Calculated properties

Q: What does MACE-MPA-0 (machine-learned potential) give for Ca1 O6 P2 Pd1 (R3, No. 146) (remark: doubtful: the cell is unstable against strain in DFT)?
A: The elastic constant C44 is 2.01 GPa and the Poisson's ratio (Hill average) is 0.325.

Task: estimate the PET-OMat-S (machine-learned potential) result for Mo5 Ta1 Ti2 (I4/mmm, No. 139).
Answer: elastic constant C44 20.48 GPa, Poisson's ratio (Hill average) 0.416, longitudinal speed of sound in a polycrystal 5.038 km/s, transverse speed of sound in a polycrystal 1.915 km/s and elastic Debye temperature 256.4 K

Q: What does PET-MAD-S 1.6+D3(BJ) (machine-learned potential) give for Al3 F4 Ga1 S4 (P3m1, No. 156)?
A: The elastic constant C44 is 15.03 GPa, the highest zone-centre vibration of the computed cell is 822.9 cm⁻¹, the energy of mixing from GaSF and AlSF in the P3m1 structure is -1.454 meV/atom and the Poisson's ratio (Hill average) is 0.256.

Q: What does PET-MAD-S 1.6 (machine-learned potential) give for In6AlAs7 (I-4m2)?
A: The elastic constant C44 is 35.62 GPa, the Poisson's ratio (Hill average) is 0.302, the Vickers hardness (empirical estimate) is 3.954 GPa, the longitudinal speed of sound in a polycrystal is 4.159 km/s, the transverse speed of sound in a polycrystal is 2.214 km/s and the elastic Debye temperature is 243.9 K.